* C3 Ca1 Cd2 N6 (C2/m), (010) facet, 10.7 Å film: r2SCAN avg. NN distance r<sub>NN</sub> 1.501 Å, geometric slab thickness excluding atomic radii 9.025 Å, shortest nearest-neighbor distance 1.226 Å
* F8 Mn1 Ni3 (P2/m): PBEsol largest atomic spin magnetic moment 4.400 μB
* Br1 Cd1 I3 Sn1 (Cm): LDA cell volume per atom 34.1 Å³ per atom
* Pt1 Sn2 Zn1 (P-3m1), (10-10) facet, 3.8 Å film: PBE γ<sub>surf</sub> 0.60 J/m²
* La1 O1 (Fm-3m), (110) facet, 10.8 Å film: PBE+D3 (remark: doubtful: it includes the strain energy of another functional's geometry) γ<sub>surf</sub> 1.63 J/m²
* D019 WCo3 (P63/mmc), neutral N interstitial, 24-atom cell: PBEsol average DOS within approximately ±0.4 eV of the Fermi level 0.906 states/eV per atom, spin polarisation of the electronic states near the Fermi level -2.59 %, total spin magnetic moment of the cell 2.723 μB, largest atomic spin magnetic moment 0.239 μB
* rock salt InSe (Fm-3m): PBEsol average DOS within approximately ±0.4 eV of the Fermi level 0.446 states/eV per atom
* In2GaTe3 (P-3m1): PBEsol average DOS within approximately ±0.4 eV of the Fermi level 0.403 states/eV per atom
* C2 Si1 (P3m1), (11-20) facet, 5.9 Å film: LDA (remark: doubtful: it includes the strain energy of another functional's geometry) γ<sub>surf</sub> 1.85 J/m²
* ordered Hf<sub>0.25</sub>Ti<sub>0.75</sub>N (Cmmm): LDA average DOS within approximately ±0.4 eV of the Fermi level 0.399 states/eV per atom
* Mo1 Se2 Te2 W1 (Pm): PBE+D3(BJ) cell volume per atom 22.0 Å³ per atom
* Ag1 Cu1 In4 (I422): r2SCAN average DOS within approximately ±0.4 eV of the Fermi level 0.373 states/eV per atom
* Li2 Mg1 Tl1 (Fm-3m), (110) facet, 4.7 Å film: PBEsol avg. NN distance r<sub>NN</sub> 2.947 Å, geometric slab thickness excluding atomic radii 3.352 Å, shortest nearest-neighbor distance 2.938 Å
* C3 Hf4 N1 (Pm-3m): PBE D<sub>calc</sub> 12.82 g/cc, avg. NN distance r<sub>NN</sub> 2.312 Å, unit-cell parameter a 4.625 Å, average distance from C to its 6 nearest neighbors 2.312 Å, average distance from N to its 6 nearest neighbors 2.312 Å
* Ba4 In2 S5 Te2 (P4/mbm), (100) facet, 4.2 Å film: PET-OMat-S (machine-learned potential) γ<sub>surf</sub> 0.38 J/m²
* Al1 N4 Sc1 Y2 (P2/m), Al<sub>Y</sub><sup>0</sup> defect (site 2 of 2), 32-atom cell, from the pure elements: revPBE (remark: doubtful: it includes the strain energy of another functional's geometry) formation energy E<sub>f</sub> 1.19 eV